Simulation summary

second intermediate in the aqueous cleavage of the Si-O bond of Si(OH)3-OZr(OH)3 (a cluster model of a silicate of Zr) by acid hydrolysis with H3O⁺, 3 further explicit waters, etchant at 1 mol/L, associative path; at this point: adduct; B3LYP-D4/C-PCM; Si-O distance (bond to the leaving group) 1.850 Å
the second transition state in the aqueous cleavage of the Si-O bond of Si(OSiH3)2(NH2)-OSiH3 (a cluster model of silicon oxynitride) by HF2⁻, 3 further explicit waters, etchant at 1 mol/L, associative path; at this point: Si-F forms; B3LYP-D4/C-PCM; Si-O distance (bond to the leaving group) 1.674 Å; magnitude of the imaginary frequency 82 cm-1; Si-F distance (forming bond) 2.559 Å; angle between the forming bond and the bond to the leaving group 75 degrees
first transition state in the aqueous cleavage of the Si-O bond of Si(OH)2-O in the ring Si(OH)2O(Si(OH)2O)2 (a cluster model of strained SiO2) by HF2⁻, 3 further explicit waters, etchant at 1 mol/L, associative path; at this point: Si-F forms; B3LYP-D4/C-PCM; Si-O distance (bond to the leaving group) 1.669 Å; magnitude of the imaginary frequency 157 cm-1; Si-F distance (forming bond) 2.297 Å; angle between the forming bond and the bond to the leaving group 175 degrees
the first transition state in the aqueous cleavage of the Si-O bond of Si(OH)3-OSiH3 (a cluster model of SiO2) by water, no further explicit waters, etchant at 1 mol/L, associative path; at this point: Si-O forms; B3LYP-D4/C-PCM; Si-O distance (bond to the leaving group) 1.702 Å; magnitude of the imaginary frequency 74 cm-1; Si-O distance (forming bond) 1.932 Å; angle between the forming bond and the bond to the leaving group 82 degrees
intermediate of the gas-phase silylation Rh(hfac)(CO)2 + Si2H6 → Rh(SiH3)(CO)2 + SiH3OC(CF3)(CHC(CF3)(O)), singlet, whose only reacting bonds are the old Rh-O and the new Rh-Si; hfac: hexafluoroacetylacetonate; ωB97X-D3(BJ); Si-O distance (bond that the reaction forms) 2.99 Å; Si-O Mayer bond order (bond that the reaction forms) 0.00
third transition state in the aqueous cleavage of the Si-O bond of Si(NHSiH3)(OSiH3)(OH)-OSiH3 (a cluster model of silicon oxynitride) by HF2⁻, 3 further explicit waters, etchant at 1 mol/L, associative path; at this point: Si-O breaks; B3LYP-D4/C-PCM; Si-O distance (bond to the leaving group) 2.267 Å; magnitude of the imaginary frequency 97 cm-1
the second transition state in the aqueous cleavage of the Si-O bond of SiF3-OAs(OH)2 (a cluster model of arsenic-doped oxide) by water, 3 further explicit waters, in pure water, associative path; at this point: H transfer; B3LYP-D4/C-PCM; Si-O distance (bond to the leaving group) 1.648 Å; magnitude of the imaginary frequency 488 cm-1
the gas-phase reaction SiCl(CH3)3 + Si(OH)(OSiH3)3 → Si(OH)(CH3)3 + SiCl(OSiH3)3, second reactant: a molecular model of a lone silanol; surface modeled: silica; ωB97X-D3(BJ); Si-O distance (new bond in the first product) 1.66 Å; Si-O Mayer bond order (new bond in the first product) 1.19; Hirshfeld charge on the Si in the first product 0.44 e; Si-Cl distance (new bond in the second product) 2.06 Å; Si-Cl Mayer bond order (new bond in the second product) 1.12; Hirshfeld charge on the Si at the reaction site in the second product 0.57 e
sixth intermediate in the aqueous cleavage of the Si-O bond of Si(NH2)2(OH)-OSiH3 (a cluster model of silicon oxynitride) by water (helped by H3PO4), 3 further explicit waters, etchant at 1 mol/L, associative path; at this point: adduct; B3LYP-D4/C-PCM; Si-O distance (bond to the leaving group) 1.718 Å
first transition state in the aqueous cleavage of the Si-O bond of Si(OSiH3)2(NH2)-OSiH3 (a cluster model of silicon oxynitride) by acid hydrolysis with H3O⁺, 3 further explicit waters, etchant at 1 mol/L, associative path; at this point: Si-O forms; B3LYP-D4/C-PCM; Si-O distance (bond to the leaving group) 1.611 Å; magnitude of the imaginary frequency 133 cm-1; Si-O distance (forming bond) 2.342 Å; angle between the forming bond and the bond to the leaving group 81 degrees
first transition state in the aqueous cleavage of the Si-O bond of Si(OH)3-OGa(OH)2(H2O) (a cluster model of a silicate of Ga) by HF2⁻, 3 further explicit waters, etchant at 1 mol/L, associative path; at this point: Si-F forms; B3LYP-D4/C-PCM; Si-O distance (bond to the leaving group) 1.622 Å; magnitude of the imaginary frequency 162 cm-1; Si-F distance (forming bond) 2.134 Å; angle between the forming bond and the bond to the leaving group 85 degrees
the third intermediate in the aqueous cleavage of the Si-O bond of Si(NH2)3-OSiH3 (a cluster model of silicon oxynitride) by HF, 3 further explicit waters, etchant at 1 mol/L, associative path; at this point: adduct; B3LYP-D4/C-PCM; Si-O distance (bond to the leaving group) 1.756 Å; Si-F distance (new bond) 1.732 Å; angle between the new bond and the bond to the leaving group 90 degrees